Compound & Symmetry & System & Theory & Remark & Result \\
\hline
slab model of the monoclinic ZrO₂ (1̄11) surface (P21/c, free-standing, 6 cation layers) & - & bare, doped with 1 Be for Zr and 1 O vacancy per 44 Å² cell, dopants in the second cation layer & r²SCAN+rVV10 & this method missed its lab check; includes a lasting rearrangement of the host; includes a move of the O vacancy to the surface & E(Be at site) − E(Be at mid-film), negative if favorable -0.780 eV per Be \\
Ta₂AlC & P6₃/mmc & interstitial F (Fᵢ) diffusion, in the fastest direction, within the (001) plane, under 1 bar of F2, as if the solution stayed dilute and no compound formed & PBEsol + harmonic transition-state theory on rescaled r²SCAN geometries and vibrations & not checked against measurements; one saddle of the network is mostly a move of host atoms, with an assumed prefactor; beyond the dilute limit, so only a formal value & log₁₀ of the permeability Φ (atoms m⁻¹ s⁻¹) at 100 °C 27.3; log₁₀ of the permeability Φ (atoms m⁻¹ s⁻¹) at 400 °C 23.1; log₁₀ of the permeability Φ (atoms m⁻¹ s⁻¹) at 800 °C 21.3 \\
SiH₂Cl₂* → SiH₂Cl* + Cl* on Si-terminated NbSi₂(101̄2) with 13.7 Si/nm² preadsorbed & - & 1.53 nm² cell & harmonic transition-state theory on rev-vdW-DF2 & this method missed its lab check on clean surfaces' barriers; the layer has a lower arrangement that the search missed & log10(k_f/s⁻¹) at 200 °C 5.3; log10(k_f/s⁻¹) at 300 °C 6.5; log10(k_f/s⁻¹) at 400 °C 7.3; log10 of the reaction probability per incident gas molecule at 300 °C -5.6 \\
a-InGaZnO₄ at a low density of 5.24 g/cm³ & - & Zn atom (neighbours O at 1.87, 1.88 and 1.90 Å; nearest metal Ga at 2.83 Å; 2.78 Å from the defect) at an O vacancy holding one H (charge 0; as H on metal; the missing O was bonded to 2 Ga and 1 Zn; nearest metals Ga at 2.1 Å, Ga at 2.5 Å, Zn at 2.7 Å, Ga at 3.4 Å and In at 3.4 Å) & LAK on r²SCAN geometries & not checked against measurements; a learned potential made the glass; the isotropic part lacks core polarization; this form is never the stable one in HSE06 & Fermi contact term a_iso for ⁶⁷Zn -6.4 MHz; principal ⁶⁷Zn hyperfine coupling constant of smallest magnitude -6.0 MHz; ⁶⁷Zn hyperfine principal value (intermediate in magnitude) -6.5 MHz; largest-magnitude principal value of the ⁶⁷Zn hyperfine tensor -6.8 MHz \\
Sc-for-Hf substitution in a freestanding 1T-phase HfS₂ monolayer & - & - & HSE06 hybrid DFT & a shallow level, mostly set by the cell's size; depends on the cell's size; such values missed their lab check & (-/0) acceptor level above the valence band 0.26 eV; (-/0) acceptor level below the conduction band 1.92 eV; (0/-1) charge transition level relative to the vacuum level -6.80 eV \\
amorphous In-Zn oxide (In:Zn = 1:1) & - & In atom (bonded to 6 O; 3.76 Å from the defect) at an O vacancy (charge +2; the missing O was bonded to 2 In and 2 Zn; nearest metals Zn at 2.4 Å, In at 2.5 Å, Zn at 2.7 Å, In at 2.8 Å and Zn at 2.9 Å) & HSE06 on r²SCAN geometries & such values missed their lab check, which had only other elements; a learned potential made the glass; the sign means little, as η is near 1 & indium-115 quadrupolar coupling C_Q -190 MHz \\
stepped Mo(321) slab with one Nb-for-Mo substitution in its topmost atomic plane & - & - & BEEF-vdW on rescaled rev-vdW-DF2 geometries & the same calculation in rev-vdW-DF2 missed its lab check on pure metals & energy to replace one molybdenum atom with niobium using the elemental solids as reservoirs -0.40 eV; energy change on moving the impurity to this site from an equivalent site 4.0 Å below the surface -0.03 eV \\
amorphous oxide with a metal composition of In:Ga:Zn = 1:3:6 & - & O atom (of a hydroxyl; neighbours Ga at 1.96 Å (which has 5 O), Zn at 2.11 Å (5 O); H at 0.981 Å; 0.98 Å from the defect) at interstitial H (charge -1; as a hydroxyl; nearest metals Ga at 2.5 Å, Zn at 2.7 Å, Ga at 2.8 Å, Zn at 2.9 Å and In at 2.9 Å) & LAK ΔSCF on r²SCAN geometries & a learned potential made the glass; metals trap two of the electrons, and in HSE06 such forms are almost never as stable as charge +1; includes a lasting rearrangement of the glass; without the cell's charged background, about 0.2 eV higher per unit of positive charge & O 1s chemical shift in binding energy, referenced to the average of all O sites in the defect-free film 0.07 eV \\
wurtzite GaN & P63mc & Fe on Ga's site next to Sn on Ga's site, charge +1, spin 5/2, about Cs symmetry, nucleus: N with 2 Ga at 1.96 Å, 1 Fe at 1.99 Å and 1 Sn at 2.04 Å, 1.99 Å from the atom with the most spin & HSE06 hybrid DFT & - & isotropic ¹⁴N hfcc 5.31 MHz; ¹⁴N dipolar HFCC A_dip (A∥ = A_iso + 2A_dip) 0.97 MHz; C_Q(¹⁴N) 1.22 MHz; nuclear quadrupole coupling asymmetry η 0.76; Voronoi spin population of the atom 0.143 electrons; local s-channel spin population (PAW-sphere projection) 0.010 electrons \\
RuAl(110)/wz-AlN(0001)/RuAl(110) stack in short circuit & - & 8 cation planes thick, CsCl-type RuAl strained to fit the film, abrupt single-domain model, polarized from bottom to top, with one N vacancy in the outermost layer at the top interface, one per 83 Å², neutral cell, planes counted from the interface that the polarization points away from & r²SCAN+rVV10 & not checked against measurements; the electrode is strained by up to 6.2%; an electrode reconstructed & ΔE_band relative to E_F at cation plane no. 7 (defective − defect-free) -0.37 eV; ΔE_band relative to E_F at cation plane no. 8 (defective − defect-free) -0.16 eV \\
second transition state in the aqueous oxidation of the Si-Si bond of SiH-Si at a corner of a ten-atom cage cut from silicon and capped with H, as on a (111) face (a cluster model of silicon) by H2O2 with F⁻ & - & 3 further explicit waters, etchant at 1 mol/L, its parts already together, multistep oxidation; at this point: Si-O forms, Si-Si breaks, O-O breaks and 4 H transfers & B3LYP-D4/C-PCM & - & interatomic distance r(Si-Si) for the bond to the departing group 2.508 Å; imaginary frequency magnitude 494 cm^-1; interatomic distance r(Si-O) for the developing bond 2.512 Å; ∠(incoming group···central atom–leaving group) 41 degrees \\
CuAu-I ordered In₀.₅Ga₀.₅As & P4̄m2 & Au_Ga, net spin 0 μB at charge 0 and 1 μB at charge -1 & HSE06 hybrid DFT & the spin is unsure; such barriers missed their lab check, and real ones can be far lower & height of the crossing point above the initial-state minimum in the configuration coordinate diagram, electron capture at q = 0 0.15 eV; Marcus barrier for conduction-band electron capture by the 0 charge state 0.17 eV; classical barrier for hole capture at charge state -1 (configuration-coordinate diagram) 0.21 eV; hole capture barrier from Marcus theory (initial charge state -1) 0.15 eV \\
saturated AlN(101̄0) with one Al–OH bond per topmost Al and one N–H bond per topmost N & - & band of the Al-O stretch of OH bonded to Al (mixed with the bend of OH bonded to Al; 3 modes per cell) at the reacting site before the step O-H* + SiMe3(NMe2) → O-SiMe3* + HNMe2, 0.9 nm² cell & r²SCAN+rVV10 & not checked against measurements & IR intensity per cell from the dynamic dipole normal to the surface 200 km/mol \\
YF3(010) & - & reaction YBr* + F* + HBr(g) → YBr2* + HF(g) at a top Y atom (originally bonded to 8 F), 1.66 nm² cell & HSE06-D3(BJ)//r²SCAN+rVV10 & not checked against measurements & ΔE_uptake of the ligand -0.10 eV \\
a-SiC:H (42 at.% H, Si₄₀C₄₄H₆₀) & - & reaction Si-Si + CH3OH → Si-OCH3 + H-Si of one molecule with one Si-Si bond, at one 2.47 Å bond picked as typical, with the attacked Si bonded to 3 C and 1 Si, and the leaving Si to 3 C and 1 Si at angles of 94°, 119° and 126° to the bond, before the molecule comes & r²SCAN+rVV10 & the glass is a bond-switching model & Bader charge on Si at the site of attack 1.96 e; QTAIM charge of the leaving Si atom 2.02 e \\
ScCl₂(NiPr₂) → ScCl₂ + NiPr₂ (gas phase) & - & - & ωB97M-V//ωB97X-D3(BJ) & not checked against measurements & dissociation energy at 0 K 3.95 eV \\
reactant complex of the gas-phase reaction Hf(CH3O)(MeCp)2(CH3) + B(OH)(OSiH3)2 → Hf(OB(OSiH3)2)(CH3O)(MeCp)2 + CH4 & - & singlet; second reactant: a molecular model of boron's hydroxyl; surface modeled: silica & PW6B95-D3(BJ)//ωB97X-D3(BJ) & not checked against measurements & H(298 K) − ΣH(free reactants, 298 K) -72.8 kJ/mol \\
two-dimensional SnTe monolayer with the SnS-type lattice & - & at +1% biaxial strain, in a form that is relaxed from a start with the two planes slid opposite ways, and the metals close together between the chalcogens, on the polar form's lattice & DFT (PBEsol) & not checked against measurements; the gap closes, so it's sensitive to the k-mesh; it has no polar well & E_tot w.r.t. the polar form 256.14 meV per 4-atom cell \\
amorphous HfO2 with 6.7 F per nm² & - & ligand transfer F* + Ga(CH3)3 → CH3* + GaF(CH3)2, which hands CH3 to a top Hf atom (originally bonded to 5 F and 1 O), 1.19 nm² cell & HSE06-D3(BJ)//r²SCAN+rVV10 & not checked against measurements; one patch of a glass that a learned potential made; the surface is metastable, as it has a lower form & lowest bound-state energy found, referenced to the separated reactants -1.32 eV; energy of the separated products relative to the most strongly bound state found 2.24 eV \\
4H-SiC & P6₃mc & Si_C–Ti_Si, 4H polytype, charge +1, C3v symmetry, atom: the defect's Si, with 3 Si and 1 Ti as neighbours & RPBE at r²SCAN's lattice & - & Einstein frequency along the stiffest axis (all other atoms fixed) 446 cm^-1 \\
the gas-phase protolysis Pt(CH3)2(cod) + PH3 → Pt(CH3)(PH2)(cod) + CH4 & - & cod: 1,5-cyclooctadiene & ωB97M-V//ωB97X-D3(BJ) & this method missed its lab check on transition metals' reaction enthalpies & ΔH_rxn at 298 K -86.4 kJ/mol; ΔG of reaction at 100 °C and 1 bar -83.3 kJ/mol; ΔG of reaction at 200 °C and 1 bar -82.3 kJ/mol; ΔG of reaction at 300 °C and 1 bar -81.3 kJ/mol; ΔG of reaction at 400 °C and 1 bar -80.2 kJ/mol \\
CdTe & F4̄3m & In_Cd at the Te core of the 30° Shockley partial dislocation, Burgers vector 1/6⟨112⟩, line along ⟨110⟩, glide plane (111), lowest core structure found, one defect per 18.5 Å of line & r2SCAN meta-GGA & - & nearest-neighbor distance of In in bulk, q = +1 2.83 Å; q_Löwdin(In), bulk, defect charge +1 0.19 e \\
amorphous In-Ga oxide (In:Ga = 1:5) & - & In atom (bonded to 4 O; 3.52 Å from the defect) at interstitial H (charge +1; as a hydroxyl; nearest metals Ga at 2.5 Å, Ga at 2.6 Å, In at 2.8 Å, Ga at 2.8 Å and Ga at 2.8 Å) & r2SCAN meta-GGA & such values missed their lab check, which had only other elements; a learned potential made the glass; includes a lasting rearrangement of the glass; the sign means little, as η is near 1 & indium-115 quadrupolar coupling C_Q 231 MHz; asymmetry parameter of the nuclear quadrupole interaction 0.96 \\
gas-phase ion-pair formation e⁻ + FeCpMe(CO)2 → FeCp(CO)2⁺ + CH3⁻ + e⁻ & - & - & PBE0-D3(BJ)//ωB97X-D3(BJ) & not checked against measurements & thermochemical threshold at 0 K 8.76 eV \\